First-principles data

AlMn2Ni3S8 (space group R-3m) by PET-OMat-S (machine-learned potential) → bulk modulus 55 GPa
Ag3CuAl6 (space group P3m1) by MACE-MPA-0 (machine-learned potential) → bulk modulus 75 GPa
Ge2SiTi6 (space group P-62m) by r²SCAN → bulk modulus 142 GPa
AlIn5P3Sb3 (space group Amm2) by PBEsol → bulk modulus 59 GPa
Ba2MnMoO6 (space group Fm-3m) by r²SCAN (remark: doubtful) → bulk modulus 135 GPa
VW8 (space group I4/mmm) by SevenNet-0 (machine-learned potential) → bulk modulus 301 GPa
H2Mn (space group Fm-3m) by PET-OMat-S (machine-learned potential) → bulk modulus 95 GPa
Ga2Li2S6Si (space group Cc), fixed Li2In2SiS6 cell by MACE-MPA-0+D3(BJ) (machine-learned potential) → bulk modulus 29 GPa
GeHf2O8Zr (space group Cmmm) by r²SCAN → bulk modulus 230 GPa
Cr4N (space group Pm-3m) by PBEsol → bulk modulus 297 GPa
Al4MnRh2 (space group P4/mmm) by PBEsol → bulk modulus 159 GPa
CoSc2Ta (space group Imm2) by PBEsol → bulk modulus 104 GPa